DFT results

Compound; Symmetry; System; experiment; Theory; Remark; Result
silver mercury aluminum sulfide AgHg2AlS4; I-42m; (001) slab; -; r2SCAN; -; E_vac − E_VBM 5.75 eV
lithium platinum nitride Li6Pt2N3; Amm2; -; -; r2SCAN; -; calculated band gap Eg 0.00 eV
Mo-Pd compound MoPd3; R-3m; (0001) slab; -; r2SCAN; -; surface energy per unit area 1.39 J/m^2
cobalt distannide; I4/mcm; -; -; r2SCAN; -; E_f 0.11 eV/atom
chalcopyrite copper gallium telluride; -; Sb atom occupying a Te lattice site (SbTe); -; a hydrogen-like model (on r2SCAN+rVV10's band mass); a hydrogen-like estimate; "ionization energy of the deepest defect level, measured from the nearer band edge 0.03 eV; acceptor transition level of the dopant relative to the valence-band maximum 0.03 eV"
Y2SbSe; R-3m; -; -; r2SCAN; -; "shear modulus G 44 GPa; elastic modulus 109 GPa"
olivine cadmium orthogermanate; -; -; -; HSE06; -; calculated smallest direct band-gap energy Eg,dir 2.81 eV
tin germanide SnGe7; P-43m; -; -; r2SCAN+rVV10; -; "elongation of the equilibrium crystal shape 1; flatness of the crystal's equilibrium form 1; Wulff-shape surface energy Σγ_hkl A_hkl/ΣA_hkl 1.121 J/m^2; formation energy of a 5-nanometer particle 0.241 eV/atom; sphericity (Wulff construction) 0.98"
SrCu2GeS4; I-42m; -; SrCu2GeS4 (trigonal): band gap = 2.8 eV, density = 4 g/cm³ (directly measured density); HSE06+D3; -; "calculated smallest direct band-gap energy Eg,dir 1.75 eV; calculated Eg^SOC 1.75 eV; crystal density 4.44 g/cc; E_hull (compound itself excluded from the hull) 26 meV/atom"
Ni6CdSb; Fm-3m; -; -; r2SCAN; -; "crystal density 9.73 g/cc; E_hull (compound itself excluded from the hull) 85 meV/atom; E_coh per atom 3.91 eV/atom; DOS at the Fermi level 0.72 per eV per atom"
hafnium niobium silicide Hf2NbSi2; P4/mbm; -; -; r2SCAN; -; magnetization M 0.00 μB per atom
cerium thorium silicide CeThSi; I4/mmm; -; -; r2SCAN+rVV10; -; E_f -0.57 eV/atom